Computed values

## perovskite GdGaO3
r²SCAN results
average volume per atom: 11.2 Å³/atom

## Hf3Ti3C4Bi2 (P3m1)
r²SCAN results
magnetic moment: 0.00 μ_B/atom

## InNbO3 (No. 148)
r²SCAN results
crystallographic density Dx: 4.80 g cm⁻³
ΔE vs. competing phases: 61 meV/atom
cohesive energy (E_coh): 5.76 eV/atom

## Ca11Al14O32 (C2), neutral O vacancy
r²SCAN results
change in total cell magnetization due to one vacancy: 0.00 μB